Simulation summary

PtSi on Si(001), with segregated Ti by r²SCAN with HSE06 band edges (remark: this method failed its lab check) -> φBn 0.54 eV, φBp 0.58 eV
NiSi/AlGaAs2 (110) contact by r²SCAN with HSE06 band edges (remark: this method failed a lab check: a barrier's change between two contacts on one III–V crystal; this method failed a lab check: a barrier's change between two nitrides or other such compounds on Si or Ge) -> φBn 0.87 eV, φBp 0.87 eV
Ag (100) deposited on tetragonal ZrO2 (001) by r²SCAN+rVV10 (remark: this method failed a lab check: work of separation) -> work of separation W_sep 0.64 J m⁻²
Ag (111)/KBr (001) stack by r²SCAN+rVV10 with HSE06 band edges -> φBn 2.47 eV [experiment: Ag on KBr: Schottky barrier for electrons 4.3 eV (single crystal, internal photoemission threshold)]
interfacial boron impurity on silicon lattice sites, WSi2(110) on Si(001), 1.12×10¹⁴ per cm² by HSE06 hybrid DFT (remark: an idealized interface; the same calculation in r2SCAN failed its lab check) -> electron Schottky barrier height 0.76 eV, Schottky barrier height for holes 0.39 eV
Mo (100)/monolayer BiOCl junction by r²SCAN+rVV10 with HSE06 band edges (remark: this method failed a lab check: a barrier's change between two contacts, against spectra) -> φBp 4.066 eV
AuSn4 (001) deposited on AlGa3N4 (010) [wurtzite (11-20)] by r²SCAN+rVV10 (remark: this method failed a lab check: work of separation) -> work of separation W_sep 1.34 J m⁻²
Sb in place of Si at the interface of TiSi(111) on Si(001), 1.12×10¹⁴ per cm² by r2SCAN meta-GGA (remark: an idealized interface; this method failed its lab check) -> E(Si site, interior of Si) − E(main interface site) 0.86 eV, energy at the substitutional site in the seventh Si atomic layer relative to the main interface site 0.71 eV, E(Si site, 3rd atomic layer of Si) − E(main interface site) 0.28 eV, energy change on moving the impurity from the main interface site to a substitutional site in the second atomic layer of Si 0.06 eV, total energy with the impurity replacing Si in the first atomic layer of Si minus that with it at the main interface site 0.00 eV, substitutional impurity energy on the silicon site in the bulk region of TiSi, referenced to the principal interface site 1.57 eV
Zn0.4375Cd0.3125Mg0.25S0.125Te0.875/AlSb on GaSb(110) by HSE06 with spin–orbit coupling -> valence band offset (first layer relative to the second layer) -0.683 eV, computed energy gap of the first layer 1.863 eV, computed energy gap of the second layer 1.433 eV
ZnTe (100) on a cubic CdSe (100) substrate, lattice match 3 by r²SCAN+rVV10 with HSE06 band edges -> valence band offset (film relative to the substrate) 0.82 eV [experiment: the interface of ZnTe with CdSe: valence band offset 0.7 eV (ZnTe's edge is the higher, derived from conduction offset and gaps)]
YNiSb (100) on a ZrSe2 (0001) substrate by r²SCAN+rVV10 with HSE06 band edges -> valence band offset (film relative to the substrate) 0.52 eV, conduction band offset (film relative to the substrate) 0.08 eV
MgGeAs2 (001) on an AlInAs2 (001) [zincblende (100)] substrate by r²SCAN+rVV10 with HSE06 band edges (remark: not checked against measurements) -> valence band offset (film relative to the substrate) 0.04 eV, conduction band offset (film relative to the substrate) 0.15 eV